Calculated properties

crystal	symmetry	theory	result
Ta$_{2}$RhIrSn$_{2}$	#6	r2SCAN	Ta 5d orbital occupancy per atom 3.8; occupied Ta 5d band center relative to the valence band maximum -2.02 eV; Rh 4d orbital occupancy per atom 8.3; occupied Rh 4d band center relative to the valence band maximum -2.91 eV; Ir 5d orbital occupancy per atom 8.0; occupied Ir 5d band center relative to the valence band maximum -3.10 eV
Yb$_{2}$(C$_{2}$O$_{4}$)(HPO$_{3}$)$_{2}$·4H$_{2}$O	#2	r2SCAN	C 2p orbital occupancy per atom 1.9; occupied C 2p band center relative to the valence band maximum -6.31 eV; P 3p orbital occupancy per atom 1.5; occupied P 3p band center relative to the valence band maximum -5.14 eV; O 2p orbital occupancy per atom 4.9; occupied O 2p band center relative to the valence band maximum -2.99 eV
Sr$_{3}$Ir$_{8}$B$_{6}$	#69	r2SCAN	Ir 5d orbital occupancy per atom 8.0; band center ε_5d − E$_{F}$ of occupied Ir states -3.37 eV; B 2p orbital occupancy per atom 2.6; band center ε_2p − E$_{F}$ of occupied B states -4.50 eV
BaLaAuO$_{3}$	#63	r2SCAN	Ba 5p orbital occupancy per atom 5.8; occupied Ba 5p band center relative to the valence band maximum -11.15 eV; La 5d orbital occupancy per atom 1.3; occupied La 5d band center relative to the valence band maximum -2.34 eV; La 4f orbital occupancy per atom 0.2; occupied La 4f band center relative to the valence band maximum -1.17 eV
CaLa2Ru	R-3m	r2SCAN	La 5d orbital occupancy per atom 2.2; band center ε_5d − E$_{F}$ of occupied La states -1.60 eV; La 4f orbital occupancy per atom 0.2; band center ε_4f − E$_{F}$ of occupied La states -1.55 eV; Ru 4d orbital occupancy per atom 7.5; band center ε_4d − E$_{F}$ of occupied Ru states -1.81 eV
MnIr$_{6}$Ga$_{5}$	#71	r2SCAN	Mn 3d orbital occupancy per atom 5.5; band center ε_3d − E$_{F}$ of occupied Mn states -3.19 eV; Ir 5d orbital occupancy per atom 8.1; band center ε_5d − E$_{F}$ of occupied Ir states -3.60 eV; Ga 4s orbital occupancy per atom 1.0; band center ε_4s − E$_{F}$ of occupied Ga states -8.72 eV
Li$_{2}$Ba$_{3}$UO$_{6}$	#12	r²SCAN+U	Ba 5p orbital occupancy per atom 5.9; band center ε_5p − E$_{F}$ of occupied Ba states -14.02 eV; U 6d orbital occupancy per atom 1.6; band center ε_6d − E$_{F}$ of occupied U states -5.19 eV; U 5f orbital occupancy per atom 2.6; band center ε_5f − E$_{F}$ of occupied U states -2.94 eV
LiInGeO$_{4}$	#62	r2SCAN	In 5s orbital occupancy per atom 0.5; occupied In 5s band center relative to the valence band maximum -4.72 eV; In 5p orbital occupancy per atom 0.7; occupied In 5p band center relative to the valence band maximum -3.05 eV; Ge 4s orbital occupancy per atom 0.6; occupied Ge 4s band center relative to the valence band maximum -6.45 eV
TiNb$_{2}$Ga$_{4}$	#139	r2SCAN	Ti 3d orbital occupancy per atom 2.8; band center ε_3d − E$_{F}$ of occupied Ti states -1.35 eV; Nb 4d orbital occupancy per atom 4.4; band center ε_4d − E$_{F}$ of occupied Nb states -2.41 eV; Ga 4s orbital occupancy per atom 1.0; band center ε_4s − E$_{F}$ of occupied Ga states -7.18 eV
Cs2CdBr2F2	I4/mmm	r²SCAN+rVV10	F 2p orbital occupancy per atom 5.8; occupied F 2p band center relative to the valence band maximum -1.94 eV
RhAsS	#31	r2SCAN	S 3p orbital occupancy per atom 4.4; occupied S 3p band center relative to the valence band maximum -4.52 eV
Sn$_{3}$Br$_{5}$F	#12	r²SCAN+rVV10	Sn 5s orbital occupancy per atom 1.9; occupied Sn 5s band center relative to the valence band maximum -5.11 eV; Sn 5p orbital occupancy per atom 1.1; occupied Sn 5p band center relative to the valence band maximum -3.42 eV; Br 4p orbital occupancy per atom 5.4; occupied Br 4p band center relative to the valence band maximum -2.42 eV
Ba$_{2}$Fe$_{11}$Ge$_{2}$O$_{22}$	#164	r²SCAN+U	Ba 5p orbital occupancy per atom 5.9; band center ε_5p − E$_{F}$ of occupied Ba states -12.59 eV; Fe 3d orbital occupancy per atom 5.7; band center ε_3d − E$_{F}$ of occupied Fe states -7.21 eV; Ge 4s orbital occupancy per atom 0.5; band center ε_4s − E$_{F}$ of occupied Ge states -9.08 eV
MnAs$_{2}$S$_{4}$	#12	r²SCAN+rVV10	Mn 3d orbital occupancy per atom 5.3; occupied Mn 3d band center relative to the valence band maximum -2.73 eV; As 4s orbital occupancy per atom 1.9; occupied As 4s band center relative to the valence band maximum -10.63 eV; As 4p orbital occupancy per atom 2.6; S 3p orbital occupancy per atom 4.6
TeSe$_{2}$O$_{6}$	#14	r2SCAN	Te 5s orbital occupancy per atom 1.7; occupied Te 5s band center relative to the valence band maximum -9.29 eV; Te 5p orbital occupancy per atom 1.6; occupied Te 5p band center relative to the valence band maximum -6.36 eV; Se 4p orbital occupancy per atom 2.1; occupied Se 4p band center relative to the valence band maximum -5.93 eV
Sn$_{5}$Te$_{4}$Se	#139	r²SCAN+rVV10	Sn 5s orbital occupancy per atom 1.9; band center ε_5s − E$_{F}$ of occupied Sn states -6.60 eV; Sn 5p orbital occupancy per atom 1.9; Te 5s orbital occupancy per atom 1.8; band center ε_5s − E$_{F}$ of occupied Te states -11.78 eV; Te 5p orbital occupancy per atom 4.3
SrAu$_{2}$InGa	#129	r2SCAN	Ga 4s orbital occupancy per atom 1.4; band center ε_4s − E$_{F}$ of occupied Ga states -6.24 eV; Ga 4p orbital occupancy per atom 2.4; band center ε_4p − E$_{F}$ of occupied Ga states -2.97 eV
DyTiO$_{3}$Cl	#12	r2SCAN	Dy 5d orbital occupancy per atom 1.2; occupied Dy 5d band center relative to the valence band maximum -2.30 eV; Ti 3d orbital occupancy per atom 1.9; occupied Ti 3d band center relative to the valence band maximum -2.73 eV; O 2p orbital occupancy per atom 4.9; occupied O 2p band center relative to the valence band maximum -1.82 eV
Y$_{3}$Ir$_{8}$Zn	#160	r2SCAN	Y 4d orbital occupancy per atom 2.2; band center ε_4d − E$_{F}$ of occupied Y states -3.01 eV; Ir 5d orbital occupancy per atom 8.0; band center ε_5d − E$_{F}$ of occupied Ir states -3.04 eV; Zn 3d orbital occupancy per atom 10; band center ε_3d − E$_{F}$ of occupied Zn states -7.53 eV
LaRhPdIn	#164	r2SCAN	La 5d orbital occupancy per atom 2.0; band center ε_5d − E$_{F}$ of occupied La states -2.36 eV; La 4f orbital occupancy per atom 0.2; band center ε_4f − E$_{F}$ of occupied La states -1.90 eV; Rh 4d orbital occupancy per atom 8.4; band center ε_4d − E$_{F}$ of occupied Rh states -2.00 eV
Cs$_{2}$Na$_{3}$TlO$_{4}$	#14	r2SCAN	O 2p orbital occupancy per atom 5.2; occupied O 2p band center relative to the valence band maximum -0.76 eV
Ba$_{5}$Rh$_{3}$	#193	r2SCAN	Ba 5p orbital occupancy per atom 5.9; band center ε_5p − E$_{F}$ of occupied Ba states -13.90 eV; Rh 4d orbital occupancy per atom 9.1; band center ε_4d − E$_{F}$ of occupied Rh states -1.64 eV
Co2Ni5Ir	Immm	r2SCAN	Co 3d orbital occupancy per atom 7.7; band center ε_3d − E$_{F}$ of occupied Co states -3.03 eV; Ni 3d orbital occupancy per atom 8.8; band center ε_3d − E$_{F}$ of occupied Ni states -2.36 eV; Ir 5d orbital occupancy per atom 8.0; band center ε_5d − E$_{F}$ of occupied Ir states -3.66 eV
Ba2Rh2Cu	Immm	r2SCAN	Ba 5p orbital occupancy per atom 5.9; band center ε_5p − E$_{F}$ of occupied Ba states -13.39 eV; Rh 4d orbital occupancy per atom 8.8; band center ε_4d − E$_{F}$ of occupied Rh states -1.54 eV; Cu 3d orbital occupancy per atom 9.7; band center ε_3d − E$_{F}$ of occupied Cu states -2.68 eV